First-principles data

PET-OMat-S (machine-learned potential) gives ZrNi₆Ge₃Si₃ in P-6m2 a B0 of 153 GPa.

PBE gives Co₂CTe in Pmn2₁ a formation enthalpy of 0.27 eV/atom.